DFT results

GGA-PBEsol predicts that intermetallic TaMo7 [R-3m] has a bulk modulus B of 273 GPa.
SevenNet-0 (machine-learned potential) gives Sc3NiGa3Ge2 (scandium nickel gallium germanide) [P-62m] a bulk modulus B of 92 GPa.
r²SCAN predicts that TiRu4Si3 (titanium ruthenium silicide) [Pmmm] has a bulk modulus B of 268 GPa.
r²SCAN gives intermetallic MgHfPd2 [Cmmm] a bulk modulus B of 105 GPa.
GGA-PBEsol predicts that V2MoSi (vanadium molybdenum silicide) [Ama2] has a bulk modulus B of 231 GPa.
PET-MAD-S 1.6+D3(BJ) (machine-learned potential) predicts that InAt3 [C2/m] has a bulk modulus B of 21 GPa.
PET-OMAD-S (machine-learned potential) gives Cd2HgTe3 [Cmc21] a bulk modulus B of 40 GPa.
MACE-MPA-0 (machine-learned potential) gives intermetallic BaSr2Pd [Cmcm] a bulk modulus B of 20 GPa.
PET-OMAD-S (machine-learned potential) gives Hg7Se2Te5 [Cm] a bulk modulus B of 42 GPa.
PET-OMAD-S (machine-learned potential) gives Mg2CdZnS4 (magnesium cadmium zinc sulfide) [Cm] a bulk modulus B of 61 GPa.
GFN1-xTB (tight binding) gives In3AlGa2P6 (indium aluminum gallium phosphide) [Cm] a bulk modulus B of 72 GPa.
GGA-PBEsol gives intermetallic Ta2Nb9 [C2/m] a bulk modulus B of 187 GPa.
MACE-MPA-0 (machine-learned potential) gives Pt3Ni4Al7 [P4/mmm] a bulk modulus B of 186 GPa.
GGA-PBEsol predicts that intermetallic Nb5In2 [C2/m] has a bulk modulus B of 157 GPa.
GGA-PBEsol predicts that HfTi2C2N [P3m1] has a bulk modulus B of 265 GPa.
GGA-PBEsol predicts that intermetallic CrPd4 [I4/m] (remark: not the ground state) has a bulk modulus B of 186 GPa.